First-principles data

PBE0-D3(BJ)/SMD//B3LYP-D4 run on the aqueous oxidation of the Si-H bond of SiH(SiH3)2-H (a cluster model of silicon) by HOCl, 3 further explicit waters, etchant at 1 mol/L, one-step oxidation (remark: this method missed its lab check) finished: free energy of the pre-reaction complex with respect to the isolated reactants at 25 °C = 30.3 kJ/mol, Gibbs energy of the transition state relative to the separated reactants (Si-O forms, H-O forms, Si-H breaks, O-Cl breaks and 2 H transfers, 25 °C) = 114.1 kJ/mol, G(product complex) − G(separated reactants) at 25 °C = -323.1 kJ/mol
PBE0-D3(BJ)/SMD//B3LYP-D4 run on HF-induced splitting of GeH2(SiH3)-SiH3 (SiGe model cluster) at its Ge–Si bond under aqueous conditions, 3 further explicit waters, etchant at 1 mol/L, direct path with no adduct (remark: this method missed its lab check) finished: free energy of the pre-reaction complex with respect to the isolated reactants at 25 °C = 28.0 kJ/mol, Gibbs energy of the transition state relative to the separated reactants (Ge-F forms, Ge-O forms, Ge-Si breaks and H transfer, 25 °C) = 172.6 kJ/mol, G(product complex) − G(separated reactants) at 25 °C = 40.3 kJ/mol
B3LYP-D4/C-PCM run on the first transition state in the aqueous cleavage of the Si-C bond of Si(OH)3-CH2SiH3 (a cluster model of SiC or SiCO) by HF, 2 further explicit waters, etchant at 1 mol/L, dissociative path; at this point: Si-C breaks and 2 H transfers finished: interatomic distance r(Si-C) for the bond to the departing group = 1.964 angstrom, magnitude of the imaginary vibrational frequency = 300 cm-1
binary-encounter-Bethe (BEB) theory on Hartree-Fock orbitals with an ωB97M-V threshold run on gaseous Se(iPr)Cl, name: chloro(isopropyl)selenium (remark: not checked against measurements) finished: total electron ionization cross section at 10 eV = 0.350 Å², total electron ionization cross section at 12 eV = 0.927 Å², total electron ionization cross section at 15 eV = 2.41 Å², total electron ionization cross section at 20 eV = 5.86 Å², total electron ionization cross section at 30 eV = 10.7 Å², total electron ionization cross section at 50 eV = 14.5 Å²
rev-vdW-DF2//r2SCAN+rVV10 run on adsorbate-free GaN(11-20), reaction AlCl3(g) → AlCl2* + Cl* (dissociative adsorption; AlCl2 goes to the N atom and Cl to the Ga atom) at two bonded surface atoms (bare Ga and bare N), 1.14 nm² cell (remark: not checked against measurements) finished: reactant adsorption energy (negative if bound) = -3.11 eV, reaction energy relative to the separated reactants = -1.75 eV
HSE06 on r2SCAN geometries run on InGaZnO4 (amorphous, quench rate = 3 K/ps), Ga atom (bonded to 4 O; 3.60 Å from the defect) at interstitial H (charge -1; as a hydroxyl; nearest metals Ga at 2.3 Å, Zn at 2.5 Å, Zn at 2.6 Å, In at 3.0 Å and Zn at 3.1 Å) (remark: such values missed their lab check; a learned potential made the glass; it may ionize in a larger cell; metals trap two of the electrons, and in HSE06 such forms are almost never as stable as charge +1) finished: ⁷¹Ga quadrupole coupling C_Q (eQV_zz/h) = 21.1 MHz
DD-r2SCAN run on bixbyite In2O3 [No. 206], carbon incorporated on the oxygen sublattice complexed with fluorine incorporated on the oxygen sublattice (CO–FO), in its lowest form at each charge (remark: not checked against measurements) finished: trace of the relaxation volume tensor for q = -1, E_F at the VBM = 10.4 Å3, defect relaxation volume in charge state -1 at E_F = E_CBM = 4.7 Å3, lowest (most negative or least positive) strain derivative of the formation energy among defect orientations, (001) biaxial tension, charge state -1, Fermi level at the valence band maximum = -129 meV/%, largest (most positive) strain derivative of the formation energy among defect orientations, (001) biaxial tension, charge state -1, Fermi level at the valence band maximum = -107 meV/%, dE_f/dε for uniaxial stress ∥ [110] (ε > 0 in tension, q = -1, E_F = E_VBM, min. over orientations) = -53 meV/%, max ∂E_form/∂ε for [110] uniaxial stress, tension positive, maximum taken over orientations, charge state q = -1, ε_F = VBM = -21 meV/%
r2SCAN+rVV10 on rescaled rev-vdW-DF2 geometries run on Cu substituting for one Ta atom at a depth of 0.8 Å in Si-terminated TaSi2(10-12) (remark: the same calculation in rev-vdW-DF2 missed its lab check on pure metals) finished: reaction energy ΔE for host + Cu(s) → Cu-substituted host + Ta(s) = 1.79 eV, E_segr from a like site at 4.2 Å depth to this site (negative if exothermic) = -1.87 eV
harmonic transition-state theory on RPBE//rev-vdW-DF2 run on the reaction CCO* → CO* + C* on Pt(111) finished: log10 k_fwd (s⁻¹) at 200 °C = 3.4, log10 k_fwd (s⁻¹) at 300 °C = 5.1, log10 k_fwd (s⁻¹) at 400 °C = 6.2, log10 of the backward rate constant in site⁻¹ s⁻¹ at 300 °C and unit coverages = 1.1
B3LYP-D4/C-PCM run on the first intermediate in the aqueous cleavage of the Si-N bond of Si(NH2)3-N(SiH3)2 (a cluster model of silicon nitride) by H2F3⁻, 3 further explicit waters, etchant at 1 mol/L, associative path; at this point: adduct finished: interatomic distance r(Si-N) for the bond to the departing group = 1.772 angstrom, Si-F bond length (entering group) = 1.750 angstrom, angle of the new bond relative to the bond to the leaving group = 94 °
HSE06 ΔSCF on r2SCAN+rVV10 geometries run on am-HfO2 with a surface OH concentration of 6.7 per nm² (remark: its lab check passed, but had no case like this; one small patch, and a learned potential made the glass; its calibration, in a metal, may not carry over) finished: hafnium 4f7/2 ionisation energy (interior line, approx. 6 Å below the surface, relative to vacuum, calibrated against a single measured line) = 20.50 eV
rev-vdW-DF2//r2SCAN+rVV10 run on Cu(111) (clean surface), tricarbonyl(trimethylenemethane)ruthenium adsorbed on a full inhibitor layer of 2,2,6,6-tetramethyl-3,5-heptanedione (enol) (bound by Hthd → C11H19O2* + ½ H2; 1.3 per nm²), less one molecule per cell,, 1.48 nm² cell (remark: not checked against measurements; the inhibitors move aside, over an unknown barrier) finished: molecular E_ads, negative for exothermic adsorption = -0.68 eV
HSE06 on r2SCAN geometries run on amorphous In-Ga-Zn oxide (In:Ga:Zn = 3:1:1), In atom (bonded to 5 O at 2.08 to 2.21 Å), defect-free, quenched sample 1 (remark: such values missed their lab check, which had only other elements; a learned potential made the glass) finished: ¹¹⁵In C_Q = 175 MHz
RPBE on r2SCAN geometries run on NiAl [No. 221], iron diffusion via vacancies, on Ni's site, paired with a vacancy of Ni (remark: not checked against measurements) finished: E_b(solute–vacancy), with E_b > 0 for attraction = 0.03 eV
RPBE//r2SCAN+rVV10 run on Si3N4(0001) (β phase, bare surface), etch step HBr(g) → Br (on 1 Si) + H (on 1 N) (HBr splitting its H-Br bond, starting over Si and N), 1.50 nm² cell (remark: not checked against measurements; the surface is metastable, as it has a lower form) finished: adsorption energy before reaction (negative if bound) = -0.28 eV, reaction energy from the separated reactants to the product = -2.79 eV
TASK on r2SCAN geometries run on GaAs (F-43m) with Si on 3.12% of the Ga sites (6.9×10²⁰ cm⁻³), periodic array of neutral dopants, at the undoped r2SCAN lattice, no spin-orbit coupling (remark: not checked against measurements) finished: ratio of free-electron concentration to dopant concentration = 1
rev-vdW-DF2 run on SiCl3CH3 on Ru/Si-terminated RuSi(110) (CsCl prototype) (remark: this method missed its lab check on binding energies) finished: G_ads (harmonic), 10 Pa, 200 °C = 0.74 eV, G_ads (harmonic), 10 Pa, 300 °C = 0.98 eV, G_ads (harmonic), 10 Pa, 400 °C = 1.21 eV
rev-vdW-DF2//r2SCAN+rVV10 run on bare TiN(100) slab, reaction SiH3(NSi2H6) → SiH3* + NSi2H6*, 1.16 nm² cell (remark: not checked against measurements; the product isn't quite the equation's) finished: E(adsorbed products) − E(separated reactants) = -1.51 eV
RPBE ΔSCF on r2SCAN+rVV10 geometries run on Ru(0001) with a quarter monolayer of atomic oxygen adsorbed at hcp hollows in a (2×2) arrangement, Ge atom (in Cl2Ge; bonded to 2 Cl, and to O and Ru of the surface) of reacted GeCl4 (split into Cl2Ge (on O and Ru) and 2 × Cl (on Ru)), coverage 0.99 per nm² (remark: not checked against measurements; a 3p hole stands in for the 3d one; other products may be lower) finished: Ge 3d5/2 BE shift from Ge with 4 bonded Cl neighbors in GeCl4 vapor (WF of the adsorbate-free surface added) = -4.09 eV
r2SCAN+rVV10 run on Si40O70 model of amorphous SiOₓ with x = 1.75, reaction Si-Si + H2O → Si-OH + H-Si of one molecule with one Si-Si bond, at one 2.32 Å bond picked for a low transition state and as typical, with the attacked Si bonded to 3 O and 1 Si, and the leaving Si to 3 O and 1 Si at angles of 103°, 111° and 119° to the bond (remark: not checked against measurements; the glass is a bond-switching model) finished: pre-reaction complex (PRC) formation energy from the free gas molecule and the empty glass host = -0.52 eV
r2SCAN run on single Ga atom inserted into an amorphous SiN:H network with 20 at.% H, charge +1, Fermi level at mid-gap, mean over cells' lowest sites (remark: not checked against measurements; the glass is a bond-switching model; the guest binds to a flaw of the glass in some cells) finished: heat of solution relative to bulk Ga = 1.24 eV, solution energy relative to a free Ga atom = -1.60 eV
PBE0-D3(BJ)//ωB97X-D3(BJ) run on the gas-phase dissociative electron attachment e⁻ + ZnClI → ZnI + Cl⁻ (remark: not checked against measurements) finished: thermodynamic threshold energy at 0 K = 0.72 eV
r2SCAN+rVV10 run on monoclinic P21/c HfO2 with uncompensated V_O on 3.12% of the O sites, stress-free, Hf32O62 cell finished: average effective coordination number of Hf = 6.5, average bond length of Hf = 2.124 angstrom, average effective coordination number of O = 3.4, average bond length of O = 2.125 angstrom
ωB97M-V/SMD//B3LYP-D4 with no outer waters run on ligand substitution reaction [Bi(NH3)(H2O)7]³⁺ + NH3 → [Bi(NH3)2(H2O)6]³⁺ + H2O in water (remark: this method missed its lab check; the method's mean absolute error on like measurements is 8.1 log units) finished: log10 K_assoc at T = 25 °C = 4.7, standard Gibbs free energy of reaction at 25 °C = -26.6 kJ/mol